{"compound": "AuSbF2", "space_group": "P1, triclinic", "method": "r2SCAN+rVV10", "heat of formation [eV atom⁻¹]": -1.62}
{"compound": "PrTm4OsTe4", "space_group": "Cm, monoclinic", "method": "r2SCAN+rVV10", "heat of formation [eV atom⁻¹]": -1.25}